Simulation summary

1. gas-phase reaction [InMe2Br]2 → 2 InMe2Br: a collision-limit estimate on CCSD(T)//PBE0-D3(BJ) (remark: not checked against measurements) upper limit of log10 k∞ (k∞ in s⁻¹) at 200 °C 4.9, upper limit of log10 k∞ (k∞ in s⁻¹) at 300 °C 7.4, upper limit of log10 k∞ (k∞ in s⁻¹) at 400 °C 9.2
2. the gas-phase reaction [AgEt]2 → 2 AgEt: a collision-limit estimate on ωB97M(2)//PBE0-D3(BJ) (remark: not checked against measurements) upper limit of log10 k∞ (k∞ in s⁻¹) at 200 °C 8.3, upper limit of log10 k∞ (k∞ in s⁻¹) at 300 °C 9.9, upper limit of log10 k∞ (k∞ in s⁻¹) at 400 °C 11.1
3. gas-phase reaction BHF2 → BF2 + H: a collision-limit estimate on ωB97M(2)//PBE0-D3(BJ) (remark: not checked against measurements) upper limit of log10 k∞ (k∞ in s⁻¹) at 200 °C -33.4, upper limit of log10 k∞ (k∞ in s⁻¹) at 300 °C -24.6, upper limit of log10 k∞ (k∞ in s⁻¹) at 400 °C -18.4
4. gas-phase reaction [Mg(OSiMe3)2]2 → 2 Mg(OSiMe3)2: a collision-limit estimate on PBE0-D3(BJ) (remark: not checked against measurements) upper limit of log10 k∞ (k∞ in s⁻¹) at 200 °C -10.8, upper limit of log10 k∞ (k∞ in s⁻¹) at 300 °C -5.2, upper limit of log10 k∞ (k∞ in s⁻¹) at 400 °C -1.4
5. gas-phase reaction InMe2Et → InMeEt + Me: a collision-limit estimate on ωB97M(2)//PBE0-D3(BJ) (remark: not checked against measurements) upper limit of log10 k∞ (k∞ in s⁻¹) at 200 °C -11.9, upper limit of log10 k∞ (k∞ in s⁻¹) at 300 °C -6.7, upper limit of log10 k∞ (k∞ in s⁻¹) at 400 °C -3.1
6. gas-phase reaction SiF4(NHMe2) → SiF4 + HNMe2: a collision-limit estimate on ωB97M(2)//PBE0-D3(BJ) (remark: not checked against measurements) upper limit of log10 k∞ (k∞ in s⁻¹) at 200 °C 12.4
7. gas-phase reaction Al(tfac)3 → Al(tfac)2 + tfac, tfac: trifluoroacetylacetonato: a collision-limit estimate on ωB97M(2)//PBE0-D3(BJ) (remark: not checked against measurements; the program warned about an electronic state) upper limit of log10 k∞ (k∞ in s⁻¹) at 200 °C -29.9, upper limit of log10 k∞ (k∞ in s⁻¹) at 300 °C -20.9, upper limit of log10 k∞ (k∞ in s⁻¹) at 400 °C -14.5
8. gas-phase reaction InHCl2 → InCl2 + H: a collision-limit estimate on ωB97M(2)//PBE0-D3(BJ) (remark: not checked against measurements) upper limit of log10 k∞ (k∞ in s⁻¹) at 200 °C -14.9, upper limit of log10 k∞ (k∞ in s⁻¹) at 300 °C -9.4, upper limit of log10 k∞ (k∞ in s⁻¹) at 400 °C -5.6
9. the gas-phase reaction [Ga(OiPr)]2 → 2 Ga(OiPr): a collision-limit estimate on ωB97M-V//PBE0-D3(BJ) (remark: not checked against measurements) upper limit of log10 k∞ (k∞ in s⁻¹) at 200 °C 6.5, upper limit of log10 k∞ (k∞ in s⁻¹) at 300 °C 8.8, upper limit of log10 k∞ (k∞ in s⁻¹) at 400 °C 10.4
10. the gas-phase reaction Pt(PF3)3 → Pt(PF3)2 + PF3: a collision-limit estimate on ωB97M-V//PBE0-D3(BJ) (remark: not checked against measurements) upper limit of log10 k∞ (k∞ in s⁻¹) at 200 °C 3.9, upper limit of log10 k∞ (k∞ in s⁻¹) at 300 °C 6.5, upper limit of log10 k∞ (k∞ in s⁻¹) at 400 °C 8.3
11. gas-phase reaction YCl3(thf) → YCl3 + THF, thf: tetrahydrofuran: a collision-limit estimate on r2SCAN-D4//PBE0-D3(BJ) (remark: not checked against measurements) upper limit of log10 k∞ (k∞ in s⁻¹) at 200 °C 1.2, upper limit of log10 k∞ (k∞ in s⁻¹) at 300 °C 4.1, upper limit of log10 k∞ (k∞ in s⁻¹) at 400 °C 6.1
12. the gas-phase reaction BMe2(NSi2H6) → BMe2 + NSi2H6, NSi2H6: disilylamido: a collision-limit estimate on ωB97M(2)//PBE0-D3(BJ) (remark: not checked against measurements) upper limit of log10 k∞ (k∞ in s⁻¹) at 200 °C -42.5, upper limit of log10 k∞ (k∞ in s⁻¹) at 300 °C -31.5, upper limit of log10 k∞ (k∞ in s⁻¹) at 400 °C -23.8
13. gas-phase reaction Al(GeH3)Cl2 → AlCl2 + GeH3: a collision-limit estimate on r2SCAN-D4//PBE0-D3(BJ) (remark: not checked against measurements) upper limit of log10 k∞ (k∞ in s⁻¹) at 200 °C -12.6, upper limit of log10 k∞ (k∞ in s⁻¹) at 300 °C -7.5, upper limit of log10 k∞ (k∞ in s⁻¹) at 400 °C -3.8
14. gas-phase reaction ZnMe(acac) → ZnMe + acac, acac: acetylacetonato: a collision-limit estimate on ωB97M(2)//PBE0-D3(BJ) (remark: not checked against measurements) upper limit of log10 k∞ (k∞ in s⁻¹) at 200 °C -26.8, upper limit of log10 k∞ (k∞ in s⁻¹) at 300 °C -18.7, upper limit of log10 k∞ (k∞ in s⁻¹) at 400 °C -13.1
15. gas-phase reaction ZrCl3(NEt2) → ZrCl2(NEt2) + Cl: a collision-limit estimate on CCSD(T)//PBE0-D3(BJ) (remark: not checked against measurements) upper limit of log10 k∞ (k∞ in s⁻¹) at 200 °C -36.2, upper limit of log10 k∞ (k∞ in s⁻¹) at 300 °C -26.8, upper limit of log10 k∞ (k∞ in s⁻¹) at 400 °C -20.3
16. gas-phase reaction GaH3(C2H4) → GaH3 + C2H4: a collision-limit estimate on ωB97M(2)//PBE0-D3(BJ) (remark: not checked against measurements; a ligand is only loosely held) upper limit of log10 k∞ (k∞ in s⁻¹) at 200 °C 12.2, upper limit of log10 k∞ (k∞ in s⁻¹) at 300 °C 12.8
17. gas-phase reaction AsMe2(CF3) → AsMe2 + CF3: a collision-limit estimate on r2SCAN-D4//PBE0-D3(BJ) (remark: not checked against measurements) upper limit of log10 k∞ (k∞ in s⁻¹) at 200 °C -9.6, upper limit of log10 k∞ (k∞ in s⁻¹) at 300 °C -4.6, upper limit of log10 k∞ (k∞ in s⁻¹) at 400 °C -1.1
18. gas-phase reaction BH2(CF3) → BH2 + CF3: a collision-limit estimate on r2SCAN-D4//PBE0-D3(BJ) (remark: not checked against measurements) upper limit of log10 k∞ (k∞ in s⁻¹) at 200 °C -26.0, upper limit of log10 k∞ (k∞ in s⁻¹) at 300 °C -18.4, upper limit of log10 k∞ (k∞ in s⁻¹) at 400 °C -13.0
19. gas-phase reaction HfI2 → HfI + I: a collision-limit estimate on CCSD(T)//PBE0-D3(BJ) (remark: not checked against measurements; spin-orbit coupling is treated only roughly) upper limit of log10 k∞ (k∞ in s⁻¹) at 200 °C -25.2, upper limit of log10 k∞ (k∞ in s⁻¹) at 300 °C -17.9, upper limit of log10 k∞ (k∞ in s⁻¹) at 400 °C -12.7
20. gas-phase reaction TaO(OEt)3 → TaO(OEt)2 + OEt: a collision-limit estimate on r2SCAN-D4//PBE0-D3(BJ) (remark: not checked against measurements) upper limit of log10 k∞ (k∞ in s⁻¹) at 200 °C -30.6, upper limit of log10 k∞ (k∞ in s⁻¹) at 300 °C -21.8, upper limit of log10 k∞ (k∞ in s⁻¹) at 400 °C -15.6
21. gas-phase reaction YCl2(NH2) → YCl2 + NH2: a collision-limit estimate on ωB97M-V//PBE0-D3(BJ) (remark: not checked against measurements) upper limit of log10 k∞ (k∞ in s⁻¹) at 200 °C -29.3, upper limit of log10 k∞ (k∞ in s⁻¹) at 300 °C -21.1, upper limit of log10 k∞ (k∞ in s⁻¹) at 400 °C -15.3
22. gas-phase reaction MoCl4(NH2) → MoCl4 + NH2: a collision-limit estimate on r2SCAN-D4//PBE0-D3(BJ) (remark: not checked against measurements) upper limit of log10 k∞ (k∞ in s⁻¹) at 200 °C -5.9, upper limit of log10 k∞ (k∞ in s⁻¹) at 300 °C -1.7, upper limit of log10 k∞ (k∞ in s⁻¹) at 400 °C 1.2
23. gas-phase reaction ScCl2(SMe) → ScCl2 + SMe: a collision-limit estimate on ωB97M-V//PBE0-D3(BJ) (remark: not checked against measurements) upper limit of log10 k∞ (k∞ in s⁻¹) at 200 °C -19.9, upper limit of log10 k∞ (k∞ in s⁻¹) at 300 °C -13.3, upper limit of log10 k∞ (k∞ in s⁻¹) at 400 °C -8.6
24. gas-phase reaction ZnH(NEtMe) → Zn(NEtMe) + H: a collision-limit estimate on PBE0-D3(BJ) (remark: not checked against measurements) upper limit of log10 k∞ (k∞ in s⁻¹) at 200 °C -19.3, upper limit of log10 k∞ (k∞ in s⁻¹) at 300 °C -13.0, upper limit of log10 k∞ (k∞ in s⁻¹) at 400 °C -8.5
25. gas-phase reaction HfH(OMe)3 → HfH(OMe)2 + OMe: a collision-limit estimate on CCSD(T)//PBE0-D3(BJ) (remark: not checked against measurements) upper limit of log10 k∞ (k∞ in s⁻¹) at 200 °C -39.4, upper limit of log10 k∞ (k∞ in s⁻¹) at 300 °C -29.1, upper limit of log10 k∞ (k∞ in s⁻¹) at 400 °C -21.9
26. gas-phase reaction ZrCl3(NCO) → ZrCl3 + NCO: a collision-limit estimate on CCSD(T)//PBE0-D3(BJ) (remark: not checked against measurements) upper limit of log10 k∞ (k∞ in s⁻¹) at 200 °C -35.0, upper limit of log10 k∞ (k∞ in s⁻¹) at 300 °C -25.7, upper limit of log10 k∞ (k∞ in s⁻¹) at 400 °C -19.1
27. the gas-phase reaction GeMe3(OCH2CF3) → GeMe3 + OCH2CF3: a collision-limit estimate on CCSD(T)//PBE0-D3(BJ) (remark: not checked against measurements) upper limit of log10 k∞ (k∞ in s⁻¹) at 200 °C -26.2, upper limit of log10 k∞ (k∞ in s⁻¹) at 300 °C -18.2, upper limit of log10 k∞ (k∞ in s⁻¹) at 400 °C -12.5
28. the gas-phase reaction IrF3 → IrF2 + F: a collision-limit estimate on ωB97M-V//PBE0-D3(BJ) (remark: not checked against measurements) upper limit of log10 k∞ (k∞ in s⁻¹) at 200 °C -16.6, upper limit of log10 k∞ (k∞ in s⁻¹) at 300 °C -11.0, upper limit of log10 k∞ (k∞ in s⁻¹) at 400 °C -7.0
29. gas-phase reaction [GaH2(NMe2)]2 → 2 GaH2(NMe2): a collision-limit estimate on CCSD(T)//PBE0-D3(BJ) (remark: not checked against measurements) upper limit of log10 k∞ (k∞ in s⁻¹) at 200 °C -2.2, upper limit of log10 k∞ (k∞ in s⁻¹) at 300 °C 1.5, upper limit of log10 k∞ (k∞ in s⁻¹) at 400 °C 4.1
30. gas-phase reaction AlMe2(OCH2CF3) → AlMe2 + OCH2CF3: a collision-limit estimate on r2SCAN-D4//PBE0-D3(BJ) (remark: not checked against measurements) upper limit of log10 k∞ (k∞ in s⁻¹) at 200 °C -33.5, upper limit of log10 k∞ (k∞ in s⁻¹) at 300 °C -24.3, upper limit of log10 k∞ (k∞ in s⁻¹) at 400 °C -17.8
31. gas-phase reaction [Zn(CF3)2]2 → 2 Zn(CF3)2: a collision-limit estimate on ωB97M-V//PBE0-D3(BJ) (remark: not checked against measurements; the dimer is a loose pair; at the collision or kT/h limit) upper limit of log10 k∞ (k∞ in s⁻¹) at 300 °C 13.1
32. the gas-phase reaction Si(iPr)(OMe)3 → Si(OMe)3 + iPr: a collision-limit estimate on ωB97M(2)//PBE0-D3(BJ) (remark: not checked against measurements) upper limit of log10 k∞ (k∞ in s⁻¹) at 200 °C -21.7, upper limit of log10 k∞ (k∞ in s⁻¹) at 300 °C -14.4, upper limit of log10 k∞ (k∞ in s⁻¹) at 400 °C -9.2